Computed values

4-layer WSe2 slab with an AbA-CaC-AcA-CbC stacking sequence, sites lettered from the bottom, anions in capitals by r²SCAN+rVV10 -> interlayer gap d between layers 1 and 2 from the bottom, measured between facing atomic planes 3.279 angstrom, interlayer gap d between layers 2 and 3 from the bottom, measured between facing atomic planes 3.260 angstrom, interlayer gap d between layers 3 and 4 from the bottom, measured between facing atomic planes 3.279 angstrom
3-monolayer-thick WS2 film stacked AbA/BcB/CbC from bottom to top, sites lettered from the bottom, anions in capitals by r²SCAN+rVV10 -> interlayer gap d between layers 1 and 2 from the bottom, measured between facing atomic planes 3.127 angstrom, interlayer gap d between layers 2 and 3 from the bottom, measured between facing atomic planes 3.134 angstrom